We ran LAK with a full core hole on r2SCAN geometries on a hydroxyl's O at interstitial H (charge +1) in amorphous InGaZnO4 cooled from the melt at 270 K/ps (remark: such values missed their lab check; a learned potential made the glass; some sites include a lasting rearrangement of the glass) and found that its shift of the onset of the O K-edge absorption (relative to the same atom without the defect, mean over the 3 sites where it's bonded to 2 In and 1 Zn) is 2.13 eV, its shift of the onset of the O K-edge absorption (relative to the same atom without the defect, mean over the 3 sites where it's bonded to 1 In and 1 Ga) is 2.12 eV, its shift of the onset of the O K-edge absorption (relative to the same atom without the defect, mean over the 3 sites where it's bonded to 1 In, 1 Ga and 1 Zn) is 1.78 eV, its shift of the centroid of the O K-edge absorption (relative to the same atom without the defect, mean over 16 sites) is 1.02 eV, its shift of the centroid of the O K-edge absorption (relative to the same atom without the defect, lowest of 16 sites) is 0.34 eV and its shift of the centroid of the O K-edge absorption (relative to the same atom without the defect, highest of 16 sites) is 1.57 eV.

When an O atom (of a hydroxyl; neighbours Ga at 1.92 Å (which has 5 O), In at 2.14 Å (6 O), In at 2.25 Å (6 O); H at 1.021 Å; 1.02 Å from the defect) at interstitial H (charge +1; as a hydroxyl; nearest metals Ga at 2.4 Å, In at 2.5 Å, Ga at 2.5 Å, In at 2.5 Å and In at 2.6 Å) in non-crystalline In-Ga oxide of metal composition In:Ga = 3:1 is calculated with r2SCAN with a full core hole (remark: such values missed their lab check; a learned potential made the glass; the structure isn't a minimum in HSE06), the shift of the onset of the O K-edge absorption (relative to the same atom without the defect) is 1.98 eV and the shift of the centroid of the O K-edge absorption (relative to the same atom without the defect) is 0.98 eV.

We ran LAK with a full core hole on r2SCAN geometries on an O atom (of a hydroxyl; neighbours Zn at 2.02 Å (which has 4 O), In at 2.13 Å (5 O), In at 2.38 Å (5 O); H at 0.970 Å; 0.97 Å from the defect) at interstitial H (charge +1; as a hydroxyl; nearest metals Zn at 2.5 Å, In at 2.5 Å, Zn at 2.7 Å, In at 2.8 Å and Ga at 3.5 Å) in amorphous InGaZnO_x (In/Ga/Zn molar ratio 3/1/2) (remark: such values missed their lab check; a learned potential made the glass; includes a lasting rearrangement of the glass) and found that its shift of the onset of the O K-edge absorption (relative to the same atom without the defect) is 1.77 eV and its shift of the centroid of the O K-edge absorption (relative to the same atom without the defect) is 0.72 eV.

We ran LAK with a full core hole on r2SCAN geometries on an O atom (of a hydroxyl; neighbours Ga at 2.03 Å (which has 5 O), Ga at 2.05 Å (5 O), Zn at 2.22 Å (5 O); H at 0.981 Å; 0.98 Å from the defect) at interstitial H (charge +1; as a hydroxyl; nearest metals Ga at 2.4 Å, Ga at 2.4 Å, Zn at 2.4 Å, Ga at 2.7 Å and Zn at 2.9 Å) in amorphous InGaZnO_x (In/Ga/Zn molar ratio 1/2/1) (remark: such values missed their lab check; a learned potential made the glass) and found that its shift of the onset of the O K-edge absorption (relative to the same atom without the defect) is 1.95 eV and its shift of the centroid of the O K-edge absorption (relative to the same atom without the defect) is 0.53 eV.

We ran r2SCAN with half a core hole on an O atom (neighbours Ga at 1.86 Å (which has 4 O), Zn at 2.07 Å (4 O), Zn at 2.09 Å (4 O), In at 2.19 Å (5 O); 2.15 Å from the defect) at an O vacancy (charge 0; the missing O was bonded to 1 In, 1 Ga and 1 Zn; nearest metals In at 1.9 Å, Zn at 2.0 Å, Ga at 2.0 Å, Zn at 3.2 Å and Zn at 3.3 Å) in amorphous InGaZnO_x (In/Ga/Zn molar ratio 1/1/4) (remark: such values missed their lab check; a learned potential made the glass; it may ionize in a larger cell) and found that its shift of the onset of the O K-edge absorption (relative to the same atom without the defect) is -0.23 eV and its shift of the centroid of the O K-edge absorption (relative to the same atom without the defect) is -0.15 eV.

We ran r2SCAN with a full core hole on an O atom (of a hydroxyl; neighbours Zn at 2.10 Å (which has 4 O), In at 2.25 Å (6 O), In at 2.32 Å (6 O); H at 0.973 Å; 0.97 Å from the defect) at interstitial H (charge +1; as a hydroxyl; nearest metals Zn at 2.3 Å, Zn at 2.5 Å, In at 2.5 Å, In at 2.7 Å and In at 2.9 Å) in amorphous InGaZnO_x (In/Ga/Zn molar ratio 5/1/6) (remark: such values missed their lab check; a learned potential made the glass) and found that its shift of the onset of the O K-edge absorption (relative to the same atom without the defect) is 1.87 eV and its shift of the centroid of the O K-edge absorption (relative to the same atom without the defect) is 0.90 eV.

When an O atom (of a hydroxyl; neighbours Zn at 2.04 Å (which has 4 O), In at 2.13 Å (5 O), Zn at 2.36 Å (5 O); H at 0.971 Å; 0.97 Å from the defect) at interstitial H (charge +1; as a hydroxyl; nearest metals Zn at 2.4 Å, Zn at 2.5 Å, In at 2.6 Å, Zn at 2.7 Å and Zn at 3.0 Å) in amorphous InGaZnO_x (In/Ga/Zn molar ratio 1/3/2) is calculated with r2SCAN with half a core hole (remark: such values missed their lab check; a learned potential made the glass), the shift of the onset of the O K-edge absorption (relative to the same atom without the defect) is 1.66 eV and the shift of the centroid of the O K-edge absorption (relative to the same atom without the defect) is 0.98 eV.

When an O atom (neighbours Ga at 1.82 Å (which has 4 O), Zn at 2.04 Å (3 O), In at 2.10 Å (5 O); 2.38 Å from the defect) at an O vacancy (charge +2; the missing O was bonded to 2 In, 1 Ga and 1 Zn; nearest metals Zn at 1.8 Å, Ga at 2.5 Å, In at 2.6 Å, In at 2.7 Å and Zn at 3.5 Å) in amorphous In-Ga-Zn oxide (In:Ga:Zn = 4:2:3) is calculated with r2SCAN with half a core hole (remark: such values missed their lab check; a learned potential made the glass; the structure isn't a minimum in HSE06), the shift of the onset of the O K-edge absorption (relative to the same atom without the defect) is 0.66 eV and the shift of the centroid of the O K-edge absorption (relative to the same atom without the defect) is 0.22 eV.